| compound | symmetry | system | theory | remark | result |
|---|---|---|---|---|---|
| gas-phase dissociative ionization e⁻ + TiCl3(OPh) → TiCl2(OPh) + Cl⁺ + 2 e⁻ | - | - | PBE0-D3(BJ)//ωB97X-D3(BJ) | not checked against measurements | reaction threshold energy from thermochemistry at 0 K 16.89 eV |
| gaseous ScHEt2 | - | name: diethylhydridoscandium | ωB97M-V//ωB97X-D3(BJ) | - | C 2p AO contribution to the ionized MO (vertical ionization) 66 %; Sc 3d AO contribution to the ionized MO (vertical ionization) 17 %; H 1s AO contribution to the ionized MO (vertical ionization) 7 %; C 2s AO contribution to the ionized MO (vertical ionization) 4 %; fraction of the vertically ionized orbital outside the occupied free-atom shells 5 %; r.m.s. radius of the orbital that loses an electron on vertical ionisation 2.0 Å |
| AlN(0001), with three F for every four top Al atoms | - | etch step *AlF2 + HCl(g) → *AlF2-Cl + H (on 1 N) (HCl splitting its H-Cl bond), 1.00 nm² cell | HSE06-D3(BJ)//r2SCAN+rVV10 | not checked against measurements; the polar slab has an unscreened field | reactant adsorption energy before reaction (negative means binding) -1.32 eV |
| β-trisilicon tetranitride | P6₃/m, #176 | (Ge_Si–V_Si) defect complex, charge -1, spin 1/2, about C1 symmetry, nucleus: N with 2 Si at 1.69 Å, with the most spin | HSE06 | - | ¹⁴N principal hyperfine coupling constant (smallest in magnitude) -3.23 MHz; ¹⁴N principal hyperfine coupling constant (middle by magnitude) -4.57 MHz; principal ¹⁴N hyperfine coupling constant of largest magnitude 107 MHz; core-polarization contribution to the ¹⁴N isotropic hyperfine coupling constant -36.4 MHz |
| hydroxylated monoclinic HfO2(-111), with 2.3 terminal OH and 2.3 bridging OH per nm² | - | surface O atom (bonded to Hf, and to Hf of the adsorbate; level with the adsorbate-free surface's top heavy atom) beside the adsorbed product of the step O-H* + (O)2Hf(C5H5)(NMe2)* → (O)3Hf(C5H5)* + HNMe2 (earlier: HfCp(NMe2)3 binds at O-H and loses NMe2 as HNMe2, then the grafted group loses NMe2 as HNMe2 to another O-H), coverage 0.76 per nm² | HSE06 ΔSCF on r2SCAN+rVV10 geometries | its lab check passed, but had no case like this; the product may have lower forms | O 1s binding energy (referenced to the vacuum level of the adsorbate-free surface, calibrated to one measured line) 534.75 eV; oxygen 1s core-electron binding energy shift (ΔCEBE) from the same level in the substrate -0.44 eV |
| Ag at the (101̄1)[12̄10] symmetric tilt grain boundary of hcp Ru | - | one solute atom per 0.66 nm² | r²SCAN | not checked against measurements | solute energy at the fracture surface, left in place after cleavage, relative to substitutional solution in bulk Ru (negative = segregates) -1.73 eV |
| gas-phase reaction [Lu(OH)3]2 → 2 Lu(OH)3 | - | - | a collision-limit estimate on CCSD(T)//PBE0-D3(BJ) | not checked against measurements | log10 of the upper-bound first-order rate constant (s⁻¹) in the high-pressure limit at 200 °C -14.2; log10 of the upper-bound first-order rate constant (s⁻¹) in the high-pressure limit at 300 °C -8.5; log10 of the upper-bound first-order rate constant (s⁻¹) in the high-pressure limit at 400 °C -4.5 |
| α-cristobalite SiO₂(101) surface with 4.9 single silanol groups per nm² | - | F atom (bonded to B; F-B 1.37 Å; one of 2 alike) of intact adsorbed BF3, coverage 0.61 per nm² | PBEsol ΔSCF on r2SCAN+rVV10 geometries | its lab check passed, but had no case like this | F 1s binding energy (referenced to the vacuum level of the adsorbate-free surface, calibrated to one measured line) 692.27 eV |
| amorphous GeS2 | - | reaction S-S + HF → S-F + H-S of one molecule with one S-S bond, at one 2.06 Å bond picked for a low transition state, with the attacked S bonded to 2 S, and the leaving S to 1 S and 1 Ge at an angle of 96° to the bond | PBE0-D3(BJ) on r2SCAN+rVV10 geometries | not checked against measurements; a learned potential made the glass | initial-state energy (molecule next to the bond) referenced to the free gas and the bare glass -0.26 eV |
| clean W(110) | - | reaction Hf(NMe2)4 → C8H23HfN4* + H* (by C-H scission; Hf(NMe2)4 = tetrakis(dimethylamido)hafnium) at a full inhibitor layer of methanesulfonic acid (bound by MeSO3H → CH3SO3* + ½ H2; 6.1 per nm²), 1.48 nm² cell | optB88-vdW//r2SCAN+rVV10 | not checked against measurements; a product has no bond to the surface, and might desorb; includes a rearrangement of the surface; the inhibitors move aside, over an unknown barrier | reaction energy from the separated reactants to the adsorbed products -0.70 eV |
| pristine (100) surface of TiN | - | reaction [C5H4N]* + RuCp2 → C5H5* + [C5H4N]Ru(C5H5)* (RuCp2 = bis(cyclopentadienyl)ruthenium) at a full inhibitor layer of pyridine (bound by pyridine → C5H4N* + ½ H2; 4.5 per nm²), less one molecule per cell,, 1.78 nm² cell | optB88-vdW//r2SCAN+rVV10 | not checked against measurements; a structure isn't fully relaxed; from a constrained structure, not a true saddle | apparent activation energy relative to the separated reactants 5.88 eV; E_TS − E_IS, with the adsorbed state as initial state (IS) 6.60 eV |
| m-zirconium oxide | - | B_O, on the 4e site with 3 Zr + 1 O neighbours at a mean 2.21 Å | DD-RSH-CAM | an unsure finite-size correction | ε(5+/3+) − E_v 4.22 eV; E_c − ε(5+/3+) 2.06 eV |